## SrNi4Ge2 [I4/mcm]
r2SCAN results
distance between nearest nickel atoms: 2.36 Å
Ni–Ge nearest-neighbor distance: 2.45 Å
Sr–Ni nearest-neighbor distance: 2.98 Å